DFT results

formula  space group  system  theory  result
D022 VAl3  I4/mmm  vanadium-site Sc (Sc_V), 1 in 9  r2SCAN  density of states within about 0.4 eV of the Fermi energy 0.288 states/eV per atom
Zr6MnBi2  P-62m  -  vdW-DF-cx  density of states within about 0.4 eV of the Fermi energy 0.972 states/eV per atom; spin polarization around the Fermi energy -0.03 %; maximum local spin moment 0.315 μB